Calculated properties

Formula  Case  Method  Remark  Initial-state O 1s binding-energy shift (relative to its element's mean in the defect-free film) [eV]  Initial-state O 1s binding-energy shift (relative to the same atom without the defect) [eV]
amorphous Ga-Zn-O with Ga:Zn = 1:1  O atom (bonded to 2 Ga and 1 Zn; 2.34 Å from the defect) at an O vacancy (charge 0; the missing O was bonded to 1 Ga and 3 Zn; nearest metals Zn at 1.4 Å, Zn at 1.8 Å, Zn at 2.1 Å, Ga at 2.2 Å and Ga at 3.5 Å)  r2SCAN meta-GGA  not checked against measurements; a learned potential made the glass; with the core hole its sign may differ  0.10  0.63
non-crystalline InGaZnO4 formed by cooling at 270 kelvin per picosecond  O atom (neighbours Ga at 1.84 Å (which has 4 O), Zn at 1.97 Å (4 O), In at 2.08 Å (3 O); 2.93 Å from the defect) at an O vacancy with one H 3.5 Å away (charge -1; as H on metal; the missing O was bonded to 1 In and 3 Zn; the metals nearest to the vacant site are In at 1.6 Å, In at 1.8 Å, Zn at 2.0 Å, Zn at 3.6 Å and In at 3.9 Å)  r2SCAN meta-GGA  not checked against measurements; a learned potential made the glass; metals trap two of the electrons, and in HSE06 such forms are almost never as stable as charge +1; includes a lasting rearrangement of the glass; without the cell's charged background, about 0.2 eV higher per unit of positive charge; with the core hole its sign may differ  0.56  0.84
amorphous 3:2:1 indium-gallium-zinc oxide  O atom (bonded to 3 In and 1 Zn; 3.91 Å from the defect) at an O vacancy holding one H (charge +1; as H on metal; the missing O was bonded to 1 In, 1 Ga and 2 Zn; nearest metals Ga at 1.9 Å, Zn at 2.3 Å, In at 2.5 Å, Zn at 2.6 Å and Ga at 3.2 Å)  r2SCAN meta-GGA  not checked against measurements; a learned potential made the glass; includes a lasting rearrangement of the glass; without the cell's charged background, about 0.2 eV higher per unit of positive charge; with the core hole its sign may differ  -0.07  0.06
amorphous In-Ga oxide (In:Ga = 1:5)  O atom (bonded to 3 Ga; 3.04 Å from the defect) at an O vacancy holding one H (charge +1; as H on metal; the missing O was bonded to 3 Ga; nearest metals Ga at 1.9 Å, Ga at 2.1 Å, Ga at 2.4 Å, Ga at 3.4 Å and Ga at 3.6 Å)  r2SCAN meta-GGA  not checked against measurements; a learned potential made the glass; includes a lasting rearrangement of the glass; without the cell's charged background, about 0.2 eV higher per unit of positive charge; with the core hole its sign may differ  0.46  0.11